Calculated properties

## a 6-atom Pd cluster on α-cristobalite SiO2(101) with 2.4 OSiMe3 and 2.4 OH per nm², lowest form found, unreacted with the surface
PBEsol results
remark: the same calculation in r2SCAN+rVV10 missed its lab check; may include a change of the surface itself; an atom lies within the surface
formation energy per metal atom (reference: bulk metal): 1.85 eV
cohesive energy per atom of the adsorbed cluster, including its bonding to the surface, vs. free atoms (positive = bound): 2.60 eV

## a 2-atom Nb cluster on bare InP(110), lowest form found, including any reaction with the surface
PBEsol results
remark: the same calculation in r2SCAN+rVV10 missed its lab check; an atom lies within the surface; the lowest form lies wholly beneath the top layer; it reacts with the surface, and a lower structure may well be missing
formation energy per metal atom (reference: bulk metal): 0.63 eV

## Nb 3-mer on Si(111) with a complete CH3 termination of one CH3 on every top Si atom, lowest form found, unreacted with the surface
r2SCAN+rVV10 results
remark: this method missed its lab check; rests on an intact structure that is metastable against reacting with the surface
formation energy per metal atom (reference: bulk metal): 3.99 eV
cohesive energy per atom of the adsorbed cluster, including its bonding to the surface, vs. free atoms (positive = bound): 2.77 eV

## a 2-atom Pd cluster on Pt(111), lowest form found, unreacted with the surface
RPBE results
remark: the same calculation in r2SCAN+rVV10 missed its lab check; this method wrongly makes the bulk metal magnetic
formation energy per metal atom (reference: bulk metal): 0.38 eV

## a 6-atom Nb cluster on bare GaN(10-10), lowest form found, unreacted with the surface
r2SCAN+rVV10 results
remark: this method missed its lab check; a larger cell may hold a lower, longer shape; rests on an intact structure that is metastable against reacting with the surface; the program warned about an electronic state; the flat form isn't level
formation energy per metal atom (reference: bulk metal): 1.41 eV
cohesive energy per atom of the adsorbed cluster, including its bonding to the surface, vs. free atoms (positive = bound): 5.35 eV
E_4 + E_2 − EN (adsorbed clusters, N the total number of atoms): 1.55 eV
E_3 + E_3 − EN (adsorbed clusters, N the total number of atoms): 1.49 eV

## Au_5 cluster on β-Si3N4(10-10) with 4.5 NH2 and 4.5 NH groups per nm², lowest form found, unreacted with the surface
PBEsol results
remark: the same calculation in r2SCAN+rVV10 missed its lab check
formation energy per metal atom (reference: bulk metal): 1.15 eV
cohesive energy per atom of the adsorbed cluster, including its bonding to the surface, vs. free atoms (positive = bound): 2.58 eV
E_3 + E_2 − EN (adsorbed clusters, N the total number of atoms): 0.29 eV